Simulation summary

tetragonal BeV2O4 (I4_1/a) was studied in r²SCAN+U, where its highest magnetic moment on any atom equals 1.43 μB, its magnetization equals 0.00 T and its energetic preference for ferromagnetism over the lowest-lying alternative ordering equals -120 meV per magnetic atom.

tetragonal TlMnHI2 (P4/mmm) was studied in r²SCAN+U+rVV10, where its highest magnetic moment on any atom equals 3.91 μB, its magnetization equals 0.00 T and its energetic preference for ferromagnetism over the lowest-lying alternative ordering equals -46.8 meV per magnetic atom.

Within PBE, rhombohedral Eu2AlTaO6 (R-3) is found to have a highest magnetic moment on any atom of 6.66 μB, a magnetization of 1.36 T and an energetic preference for ferromagnetism over the lowest-lying alternative ordering of 1 meV per magnetic atom.

stannite Cu2FeSnS4 was studied in r2SCAN, where its highest magnetic moment on any atom equals 3.23 μB, its magnetization equals 0.00 T and its energetic preference for ferromagnetism over the lowest-lying alternative ordering equals -18 meV per magnetic atom.